DFT results

* aqueous acid attack by H3O⁺ on cluster-modeled SiO2 (SiF3-OSi(OH)3) with hydrolytic Si-O bond rupture, plus 4 explicit H2O, etchant conc. 1 M, proceeding associatively: PBE0-D3(BJ)/SMD//B3LYP-D4 (remark: this method missed its lab check; probably too high, as the hydronium must stay beside the bond) ΔG_TS4 relative to the sum of the isolated reactants (Si-O scission, T = 25 °C) 49.4 kJ mol⁻¹, Gibbs energy ΔG of the post-reactive complex relative to the reactants at infinite separation (25 °C) 33.3 kJ mol⁻¹
* aqueous-phase Si–N bond cleavage by H2O, aided by NH3, in the SiO_xN_y model cluster Si(OSiH3)2(NH2)-NHSiH3, plus 3 explicit H2O, etchant conc. 1 M, proceeding associatively: PBE0-D3(BJ)/SMD//B3LYP-D4 (remark: this method missed its lab check) free energy of the H-transfer transition state TS4 relative to the isolated reactants at 25 °C 37.0 kJ mol⁻¹, Gibbs free energy change from the separated reactants to the fourth intermediate (an adduct) at 25 °C 23.7 kJ mol⁻¹, relative Gibbs energy of transition state 5 (Si–N scission, 25 °C, separated reactants = 0) 28.1 kJ mol⁻¹, Gibbs energy ΔG of the post-reactive complex relative to the reactants at infinite separation (25 °C) -14.7 kJ mol⁻¹